Simulation summary

Mo2CuAl5 (P4/mmm) | r²SCAN | work of adhesion at the interface with Mg(0001) calculated with the r2SCAN functional 1.81 J/m2 | interface energy γ_int with the (0001) face of magnesium from r²SCAN 0.70 J/m2 | wetting ratio with the magnesium (0001) surface calculated using the r²SCAN meta-GGA 1.481